Ga4NAs2Sb (Pmm2), Cd substituting for Ga (next to 2 N), 1 in 16 by r²SCAN → mean density of states in a window of roughly ±0.4 eV centred on E_F 0.067 states/eV per atom
CoAuCuIn (F-43m, no. 216), Al at the Au position (Al_Au), 25% Al-doped by DFT-LDA → mean density of states in a window of roughly ±0.4 eV centred on E_F 0.661 states/eV per atom
AlZn (P-6m2) by GGA-PBEsol (remark: doubtful) → mean density of states in a window of roughly ±0.4 eV centred on E_F 0.320 states/eV per atom
Nb2WCN2 (Amm2, no. 38), neutral missing N atom (v_N) (next to 2 Nb and 4 W), 30-atom simulation cell by r²SCAN → mean density of states in a window of roughly ±0.4 eV centred on E_F 0.292 states/eV per atom
ordered Ge0.25Si0.75 (C2, no. 5) by GGA-PBE → mean density of states in a window of roughly ±0.4 eV centred on E_F 0.131 states/eV per atom
ordered Hf0.25Ti0.75Si2 (Amm2, no. 38), In at the Si position (In_Si) (next to 2 Hf, 6 Si and 4 Ti), 4.17% In-doped by GGA-PBE → mean density of states in a window of roughly ±0.4 eV centred on E_F 0.291 states/eV per atom
Si2CGe (P3m1), neutral H interstitial, 32-atom cell by RPBE → mean density of states in a window of roughly ±0.4 eV centred on E_F 0.147 states/eV per atom
TiTaSi4 (P21/m) by MS2 → mean density of states in a window of roughly ±0.4 eV centred on E_F 0.393 states/eV per atom
ZrMoW2Te8 (Pm, no. 6) by rVV10 → mean density of states in a window of roughly ±0.4 eV centred on E_F 0.493 states/eV per atom
Mo3Co3SnGeSi2 (Pm, no. 6) by r²SCAN → mean density of states in a window of roughly ±0.4 eV centred on E_F 0.824 states/eV per atom
CoNiH2 (P4/mmm) by GGA-PBEsol → mean density of states in a window of roughly ±0.4 eV centred on E_F 0.759 states/eV per atom, spin polarisation in the vicinity of the Fermi level -53.80 %, largest on-site spin moment 1.003 μB, mixing energy relative to NiH and CoH in the Fm-3m structure 38.81 meV/atom
Cu6SnGe (Pmm2) by GGA-PBE → mean density of states in a window of roughly ±0.4 eV centred on E_F 0.266 states/eV per atom
RuIr (R-3m), Ag substituting for Ru, 1 in 16 by GGA-PBEsol → mean density of states in a window of roughly ±0.4 eV centred on E_F 0.939 states/eV per atom
NaFeAs (P4/nmm, no. 129), Cu at the Fe position (Cu_Fe), 25% Cu-doped by GGA-PBEsol (remark: doubtful: the cells may be in different spin or electronic states, so their differences needn't come from the stated change) → mean density of states in a window of roughly ±0.4 eV centred on E_F 0.575 states/eV per atom, spin polarisation in the vicinity of the Fermi level -20.02 %, total spin moment per cell 2.477 μB, largest on-site spin moment 1.976 μB
Ta6C2N (P312, no. 149), B at the C position (B_C) (site 1 of 2), 1 in every 6 substituted by r²SCAN → mean density of states in a window of roughly ±0.4 eV centred on E_F 0.324 states/eV per atom
Hf2Ti3MoN6 (Cm, no. 8) by GGA-PBE → mean density of states in a window of roughly ±0.4 eV centred on E_F 0.407 states/eV per atom
A15 Nb3Sn (Pm-3n, no. 223), Zn at the Sn position (Zn_Sn), 25% Zn-doped by GGA-PBEsol → mean density of states in a window of roughly ±0.4 eV centred on E_F 1.224 states/eV per atom
Ge3C (P3m1), neutral Ge vacancy (site 6 of 6), 32-atom cell by r²SCAN → mean density of states in a window of roughly ±0.4 eV centred on E_F 0.164 states/eV per atom
tetragonal WSi2 (I4/mmm, no. 139), neutral H interstitial (H_i), -2.4% biaxial strain in the (001) plane, 27-atom supercell by revPBE → mean density of states in a window of roughly ±0.4 eV centred on E_F 0.165 states/eV per atom
B31 NiSi by GGA-PBEsol → mean density of states in a window of roughly ±0.4 eV centred on E_F 0.265 states/eV per atom
LiZn5 (P-62m, no. 189) by WC → mean density of states in a window of roughly ±0.4 eV centred on E_F 0.221 states/eV per atom
ordered In2.5Al0.5NSb2 (Pm, no. 6), Ge at the In position (Ge_In) (site 3 of 5), 20% Ge-doped by GGA-PBE → mean density of states in a window of roughly ±0.4 eV centred on E_F 0.297 states/eV per atom
IrPdGe (P4/nmm), neutral Ge vacancy, 24-atom cell by GGA-PBEsol → mean density of states in a window of roughly ±0.4 eV centred on E_F 0.808 states/eV per atom
Sr2CuAsO6 (Fm-3m, no. 225) by r²SCAN → mean density of states in a window of roughly ±0.4 eV centred on E_F 0.465 states/eV per atom